First-principles data

N-terminated ditantalum nitride (−12−11)–sodium(110) interface | r2SCAN+rVV10 | reversible work per unit area to separate the interface into two free surfaces 1.07 J/m2 | effective work of adhesion min(W_sep, 2γ_metal) 0.53 J/m2 | Young–Dupré contact angle 0 degrees | separation between the metal and substrate slabs 1.73 Å